Compound; Space group; System; Method; Mean lattice thermal conductivity in grains of 20 nm at 300 K by the Boltzmann equation in r2SCAN, with one element's mass changed [W/(m K)]
MgZnO2; P3m1; temperature: 300, grain: 20, mass of: Mg, mass: 65.4; Boltzmann equation in r2SCAN, with Mg's mass set to 65.4; 11.49
CuAu-ordered GaAlN2; P-4m2; temperature: 300, grain: 20, mass of: Ga, mass: 27.0; Boltzmann equation in r2SCAN, with Ga's mass set to 27; 31.76
wurtzite BeO; P63mc; temperature: 300, grain: 20, mass of: O, mass: 21.1; Boltzmann equation in r2SCAN+rVV10, with O's mass set to 21.1; 49.65
AlSi2ON3; P21/m; temperature: 300, grain: 20, mass of: Al, mass: 9.0; Boltzmann equation in r2SCAN, with Al's mass set to 9; 22.02